Simulation summary

Task: estimate the DFT-PBEsol result for the (10-10) surface of AlVC2 (space group P63mc) (14.3 Å film).
Answer: surface energy γ 1.93 J/m^2